First-principles data

Compound & Space group & Case & Method & Remark & Result \\
\hline
Ga5P2As2Sb & C2 & substitutional silicon impurity at the gallium site (next to 2 As and 2 P), 1 in 15 & PBEsol+D3 & doubtful: it includes the strain energy of another functional's geometry & substitution energy E_sub 1.38 eV \\
Pb3Hf2SnO9 & P3m1 & - & r²SCAN & - & computed largest eigenvalue gap in the neighborhood of the Fermi level 3.545 eV; computed E_LUMO − E_HOMO 3.545 eV \\
Ta2TiC3 & Pmmm & neutral Ta-on-Ti antisite, 48-atom cell & GGA-PBEsol & - & N(E) within ~0.4 eV of E_F 0.312 states/eV per atom \\
SnSi3C2Ge2 & Pm & neutral Si vacancy (site 5 of 6), 32-atom cell & BEEF-vdW & - & N(E) within ~0.4 eV of E_F 0.202 states/eV per atom \\
Rh4Cu & R-3m & - & GGA-PBEsol & - & lowest zone-center optical phonon frequency (negative if imaginary) 78.75 cm-1 \\
Fr3Bi & Fm-3m & (110) surface, 6.6 Å film & GGA-PBEsol & doubtful & N(E) within ~0.2 eV of E_F 0.801 states/eV per atom \\
Cs2PbTe2 & C2/c & substitutional silver impurity at the lead site, 1 in 6 & HSE & - & computed largest eigenvalue gap in the neighborhood of the Fermi level 1.918 eV; total spin moment per cell 1 μ_B; maximum site-projected spin moment 0.087 μ_B \\
Ca4RhPd3 & P4/mmm & neutral palladium antisite on the rhodium site, 32-atom cell & r²SCAN & - & N(E) within ~0.4 eV of E_F 0.375 states/eV per atom \\